{"compound": "shorted capacitor of wurtzite Al0.67Sc0.33N (0001) on Mo(110) and under Ti-ended TiN(111)", "system": "8 cation planes thick, ordered alloy with zigzag chains of the rarer cation, bcc Mo and rock-salt TiN strained to fit the film, abrupt single-domain model, polarized toward the top interface", "method": "LDA on r²SCAN+rVV10 geometries", "remark": "not checked against measurements; the top electrode is strained by up to 5.6%", "internal electric field along the film normal (positive along the polarization) [MV/cm]": 3.4}
{"compound": "zero-bias MIM junction of FE Hf₀.₅Zr₀.₅O₂(001) (Pca2_1) with W(110) on both sides", "system": "8 cation planes thick, ordered alloy, bcc W strained to fit the film, abrupt single-domain model, polarization counted from cubic fluorite, with 1 O added for each outermost cation at its top interface, polarized away from the top interface", "method": "LDA on r²SCAN+rVV10 geometries", "remark": "not checked against measurements", "internal electric field along the film normal (positive along the polarization) [MV/cm]": 0.1}
{"compound": "short-circuited WSi₂/o-Hf₀.₅Zr₀.₅O₂/WSi₂ heterostructure (polar Pca2_1 phase, Si-terminated electrodes, all layers (001)-oriented)", "system": "8 cation planes thick, ordered alloy, tetragonal WSi2 strained to fit the film, abrupt single-domain model, polarization counted from cubic fluorite", "method": "r²SCAN+rVV10", "remark": "not checked against measurements", "internal electric field along the film normal (positive along the polarization) [MV/cm]": 5.2}
{"compound": "a shorted capacitor of wurtzite Al0.75Y0.25N (0001) between Ta-ended TaC(111) electrodes", "system": "8 cation planes thick, ordered alloy with zigzag chains of the rarer cation, rock-salt TaC strained to fit the film, abrupt single-domain model", "method": "TASK on r²SCAN+rVV10 geometries", "remark": "not checked against measurements; the electrode is strained by up to 6.2%", "internal electric field along the film normal (positive along the polarization) [MV/cm]": 1.7}
{"compound": "a shorted capacitor of monoclinic (P21/c) Hf0.5Zr0.5O2 (001) between Ir(110) electrodes", "system": "8 cation planes thick, ordered alloy, clamped to the polar phase's lattice, twofold axis a along the polar phase's long axis, fcc Ir strained to fit the film, abrupt single-domain model", "method": "r²SCAN+rVV10", "remark": "not checked against measurements", "abs(E_z) in the film [MV/cm]": 0.0}
{"compound": "wurtzite-phase Al₀.₆₇Sc₀.₃₃N(0001) layer between two tungsten (110) contacts held at the same potential", "system": "8 cation planes thick, ordered alloy with zigzag chains of the rarer cation, bcc W strained to fit the film, abrupt single-domain model, with 1 N added for each outermost cation at its top interface, polarized toward the top interface", "method": "LDA on r²SCAN+rVV10 geometries", "remark": "not checked against measurements", "internal electric field along the film normal (positive along the polarization) [MV/cm]": 4.8}
{"compound": "a shorted capacitor of wurtzite AlN (0001) between Cr(111) electrodes", "system": "8 cation planes thick, bcc Cr strained to fit the film, abrupt single-domain model", "method": "RPBE on r²SCAN+rVV10 geometries", "remark": "not checked against measurements; an electrode reconstructed", "internal electric field along the film normal (positive along the polarization) [MV/cm]": 2.3}
{"compound": "a shorted capacitor of polar (Pca21) Hf0.5Zr0.5O2 (001) between RuAl(110) electrodes", "system": "8 cation planes thick, ordered alloy, CsCl-type RuAl strained to fit the film, abrupt single-domain model, polarization counted from cubic fluorite, with 1/2 N added for each outermost cation at its top interface, polarized away from the top interface", "method": "LDA on r²SCAN+rVV10 geometries", "remark": "not checked against measurements", "internal electric field along the film normal (positive along the polarization) [MV/cm]": -0.4}